Within DFT (r2SCAN), ZrIrH6Te [C2/m] is found to have a heat of formation of -0.29 eV atom⁻¹.
LiVF₃ [No. 161] was studied in DFT (PBE), where its highest magnetic moment on any atom equals 2.25 Bohr magnetons, its saturation magnetic polarisation J_s equals 0.62 T and its magnetic energy difference ΔE = E_other − E_FM (lowest-energy other order) equals 2 meV per magnetic atom.
ThSn2Se4 [I-42d] was studied in r2SCAN+rVV10, where its ρ equals 7.14 g/cm³, its energy relative to competing phases equals 101 meV/atom and its cohesive energy equals 4.49 eV atom⁻¹.
Within DFT (PBE), ordered Sr₀.₅Ca₀.₅Te [No. 62] is found to have an average volume per atom of 35.5 A^3/atom.